When the surface step AlCl* + H* → Al* + HCl* on a RhAl(110) surface terminated by both Al and Rh is calculated with harmonic transition-state theory on optB88-vdW//rev-vdW-DF2 (remark: the same calculation in rev-vdW-DF2 missed its lab check on barriers; no saddle, and the path may rise further), the log10 of the forward rate coefficient in s⁻¹ per surface site at 200 °C, for unit coverages of the reactants is -10.1, the log10 of the forward rate coefficient in s⁻¹ per surface site at 300 °C, for unit coverages of the reactants is -6.0, the log10 of the forward rate coefficient in s⁻¹ per surface site at 400 °C, for unit coverages of the reactants is -3.1 and the log₁₀(k_−1/s⁻¹), reverse step, per site with θ = 1 for each reacting adsorbate, T = 300 °C is 12.8.
We ran PBEsol + defect scattering theory on a nitrogen interstitial defect in AlMo3 (#223) (remark: not checked against measurements) and found that its specific residual resistivity (dilute limit) is 37.0 μΩ cm per at.%.
We ran RPBE//rev-vdW-DF2 on *SiF2(CH3)2 → *SiF(CH3)2 + *F over W(110) (remark: DFT didn't follow the whole path) and found that its transition-state energy referenced to the vapor-phase reactant is 0.81 eV.
We ran HSE06-D3(BJ)//r²SCAN+rVV10 on the reaction O-H* + O-Hf(C5H5)(NMe2)2* → (O)2Hf(C5H5)(NMe2)* + HNMe2 (later ligand exchange; following O-H* + HfCp(NMe2)3 → O-Hf(C5H5)(NMe2)2* + HNMe2; the grafted Hf is bonded to one O and one OH of the surface) on hydroxylated hexagonal-phase La2O3 (0001) (OH coverage = 10.0 nm⁻²) (1.20 nm² cell) (remark: not checked against measurements) and found that its reaction energy ΔEr to the isolated products is 0.50 eV, its overall reaction energy to separated products, best site found is 0.44 eV, its reaction energy to the adsorbed products, before desorption is -0.11 eV and its energy cost of desorbing the gaseous product from the surface is 0.61 eV.
We ran DFT-r2SCAN on F_i defect in amorphous In-Ga-Zn oxide, cation ratio In:Ga:Zn = 3:1:2 (charge -1, as a fluoride ion, with F bonded to Ga at 2.22 Å, In at 2.28 Å, In at 2.44 Å) (remark: a learned potential made the glass) and found that its highest defect-mode frequency in the harmonic, fixed-host approximation is 291 cm^-1 and its q_Bader of that F is -0.82 e.
We ran r²SCAN + SOC on InP3 (#166) (r2SCAN structure) and found that its (ρ₀λ)_a, constant mean free path is 91.7 ×10⁻¹⁶ Ω m², its (ρ₀λ)_c, constant mean free path is 88.8 ×10⁻¹⁶ Ω m² and its resistivity-mean free path product ρλ in the constant-λ approximation (from the orientationally averaged conductivity) is 90.7 ×10⁻¹⁶ Ω m².
We ran r²SCAN+rVV10 on a full inhibitor layer of pinacolborane (bound by HBpin → BC6H12O2* + ½ H2) on clean ruthenium (0001) surface (1.57 nm² cell, 2.5 molecules per nm²) (remark: this method missed its lab check on layers' densities and losses) and found that its average ΔE of reaction per molecule is -1.51 eV and its reaction energy for refilling the vacancy left by the most weakly bound molecule is -1.22 eV.
We ran DFT-r2SCAN on a complex of a missing arsenic atom and substitutional carbon on the arsenic site in zinc-blende AsGa (#216) (charge +2) and found that its net Bader charge of one gallium atom located 4.8 Å from the centre of the defect is 0.61 e, its As Bader charge (mean of 4 atoms, 5.2 Å from defect centre) is -0.67 e, its As Bader charge (mean of 3 atoms, 5.4 Å from defect centre) is -0.65 e, its net Bader charge of one arsenic atom located 5.9 Å from the centre of the defect is -0.66 e and its net Bader charge of one arsenic atom located 6.1 Å from the centre of the defect is -0.66 e.
When O-deficient, Mg-doped monoclinic Hf0.5Zr0.5O2 (P21/c), 3.12% of cation sites holding Mg and 1.56% of O sites empty for charge neutrality (clamped to the polar phase's (111) plane at 0% biaxial strain, in its own lowest orientation, one quasi-random Zr16Hf15MgO63 cell) is calculated with r²SCAN+rVV10 (remark: the monoclinic phase is strongly distorted), the average AIM (Bader) charge of Mg is 1.77 e, the average AIM (Bader) charge of Hf is 2.73 e, the average AIM (Bader) charge of Zr is 2.69 e and the average AIM (Bader) charge of O is -1.36 e.
When the reaction O-H* + Ru(cymene)(chd) → O-Ru(chd)(cymene·H)* (Ru(cymene)(chd) = (1,3-cyclohexadiene)(p-cymene)ruthenium) at a full inhibitor layer of bis(dimethylamino)dimethylsilane (bound by SiMe2(NMe2)2 + H* → SiC4H12N* + C2H7N; 0.7 per nm²) on methylated a-SiO2 (SiOCH model) with 2.8 Si-CH3 and 1.4 OH per nm² (1.45 nm² cell, gas at 10 Pa) is calculated with transition-state theory on r²SCAN+rVV10 (remark: not checked against measurements; an unconfirmed saddle; one patch of a glass that a learned potential made; the slab may have a lower form; with estimated vibrations), the log10 of the attempt frequency for reaction from the adsorbed state in s⁻¹ at 250 °C is 11.9 and the log10 of the surface reaction rate constant relative to the adsorbed state, k in s⁻¹, T = 250 °C is -5.0.
We ran r²SCAN+rVV10 on initially bare amorphous InGaZnO4, after adsorbing 6.0 HBr per nm² (1.16 nm² cell) (remark: a rebuilt layer, which a real surface needn't reach; one patch of a glass that a learned potential made) and found that its Q_Bader (mean, before modification) of surface In that ends up bonded to 1 added Br is 1.84 e, its mean Bader charge of surface In bonded to 1 added Br, after modification is 1.85 e, its mean In–O back-bond length before modification, for back bonds that stay intact, surface In bonded to 1 of the added Br is 2.086 Å and its mean bond distance from surface In carrying 1 added Br to its back-bonded O neighbours, intact bonds, after modification is 2.169 Å.
We ran DFT-r2SCAN on substitutional sodium on the silicon site in N2OSi2 (#36) (remark: this charge state isn't settled) and found that its nearest-neighbour Na–O distance, charge state +3 is 2.20 Å, its off-center displacement of Na (charge state +3) is 2.48 Å, its nearest-neighbour Na–O distance, charge state +1 is 2.13 Å, its off-center displacement of Na (charge state +1) is 3.01 Å, its nearest-neighbour Na–O distance, charge state -2 is 1.98 Å and its off-center displacement of Na (charge state -2) is 0.49 Å.
When a missing silicon atom in β-N4Si3 (net spin 0 μB at charge -2 and 1 μB at charge -3) is calculated with HISS (remark: a lower electronic state was found; such values missed their lab check), the vertical optical ionization energy, electron to the conduction band, initial charge state -3 is 6.01 eV and the vertical emission energy for radiative hole capture at charge state -3 is 0.61 eV.
We ran ωB97M(2)//PBE0-D3(BJ) on the gas-phase reaction Hf(NEt2)4 + H2S → Hf(NEt2)3(SH) + HNEt2 (remark: not checked against measurements) and found that its molar enthalpy of reaction, Δ_rH_m, at 298 K is -46.2 kJ mol⁻¹.
We ran RPBE//rev-vdW-DF2 on *CO2 → *CO + *O over Mo(111) (remark: not checked against measurements) and found that its reaction energy for separately adsorbed reactants and products is -0.25 eV.
When Mg on Ge's site in zinc-blende GeSi (F-43m) is calculated with DFT-r2SCAN (remark: the spin is unsure), the unpaired electron number in the q = 0 state is 2, the unpaired electron number in the q = -1 state is 1, the unpaired electron number in the q = -2 state is 0.0, the Mg local moment for q = 0 (PAW sphere) is 0.06 Bohr magnetons and the Mg local moment for q = -1 (PAW sphere) is 0.03 Bohr magnetons.
We ran DFT-HSE06 on substitutional nickel on the indium site in c-In2O3 (charge 0, spin 1/2, on the In site with 6 O at a mean 2.18 Å, about Ci symmetry, nucleus: O with 1 Ni at 1.96 Å and 3 In at 2.20 to 2.27 Å, 1.96 Å from the atom with the most spin, mean of 2 alike) and found that its oxygen-17 hyperfine interaction tensor eigenvalue closest to zero is 2.17 MHz, its ¹⁷O A-tensor eigenvalue of intermediate magnitude is -14.0 MHz, its oxygen-17 hyperfine interaction tensor eigenvalue farthest from zero is -14.0 MHz and its core-polarisation term of the isotropic ¹⁷O HFCC is -6.14 MHz.
We ran r²SCAN+rVV10//rev-vdW-DF2 on CCHN adsorbed on Al/Ni-terminated NiAl(110) (remark: the same calculation in rev-vdW-DF2 missed its lab check) and found that its formation energy relative to CH4(g), NH3(g) and H2(g) is 3.94 eV.
When interstitial H in amorphous Ga-Zn oxide (Ga:Zn = 1:2) (charge +1, as a hydroxyl whose O is bonded to Ga at 1.89 Å, Zn at 2.03 Å, with the next O 1.72 Å from H) is calculated with DFT-r2SCAN (remark: a learned potential made the glass; this method's wavenumbers just missed their lab check), the harmonic O–H stretch wavenumber is 3055 cm^-1, the d_O-H is 0.999 Å and the q_Bader(H) is 0.62 e.
We ran DD-PBE0 on HSE06 geometries on Al on Hf's site next to interstitial H in monoclinic HfO2 (P21/c) (charge -1, spin 1/2, about C1 symmetry, nucleus: Hf with 7 O at 2.07 to 2.23 Å, 3.26 Å from the atom with the most spin) (remark: hardly checked against measurements for such a metal; this charge is never the stable one; the orbital term is left out, and may be large; the isotropic part lacks core polarization) and found that its isotropic component of the ¹⁷⁷Hf hyperfine tensor is -16.6 MHz and its axial hyperfine constant b of hafnium-177 with A∥ = a + 2b is 5.16 MHz.
We ran B2GP-PLYP-D3(BJ)//ωB97X-D3(BJ) on the gas-phase dissociative ionization e⁻ + AlMe2(SiCl3) → AlMe2⁺ + SiCl3 + 2 e⁻ (remark: not checked against measurements) and found that its thermochemical onset at 0 K is 9.28 eV.
We ran r²SCAN+rVV10//rev-vdW-DF2 on MoF5 (C2/m) (remark: has imaginary modes; open d shells are described poorly without a U; only collinear orders in a small cell were searched) and found that its net magnetisation per formula unit is 0.00 Bohr magnetons and its maximum magnetic moment on an individual atom is 0.78 Bohr magnetons.
We ran a collision-limit estimate on ωB97M(2)//PBE0-D3(BJ) on the gas-phase reaction Cr(CO)5(PEt3) → Cr(CO)4(PEt3) + CO (remark: not checked against measurements) and found that its upper bound on log10(k∞/s⁻¹) at 200 °C is -2.6, its upper bound on log10(k∞/s⁻¹) at 300 °C is 1.1 and its upper bound on log10(k∞/s⁻¹) at 400 °C is 3.7.
We ran harmonic transition-state theory on RPBE//rev-vdW-DF2 on *CH3CO → *CH3C + *O over Cu(111) and found that its 200 °C forward rate constant, log10(k/s⁻¹) is -8.4, its 300 °C forward rate constant, log10(k/s⁻¹) is -4.8, its 400 °C forward rate constant, log10(k/s⁻¹) is -2.3 and its log₁₀(k_−1/s⁻¹), reverse step, per site with θ = 1 for each reacting adsorbate, T = 300 °C is 5.1.